Simulation summary

Compound & Case & Theory & N-H bond length (bond that breaks during the reaction) [Å] & Nitrogen-hydrogen bond order from Mayer analysis for the bond that the reaction breaks & Ru–N distance (bond formed in the reaction) [Å] & Ru–N Mayer BO (bond made in the reaction) & Ru–H distance (bond formed in the reaction) [Å] & Ru–H Mayer BO (bond made in the reaction) \\
\hline
RuH$_{2}$(PF$_{3}$)$_{3}$···NH$_{3}$ precursor complex on the gas-phase oxidative-addition pathway to RuH$_{3}$(NH$_{2}$)(PF$_{3}$)$_{3}$ & spin-zero state & ωB97X-D3(BJ) & 1.01 & 0.97 & 2.19 & 0.48 & 2.67 & 0.00 \\